Simulation summary

H2CdSnO4 (space group Pm), lattice parameters set to H2CdGeO4 values by PBE (remark: doubtful) -> hole effective mass (harmonic mean over directions) 1.945 m0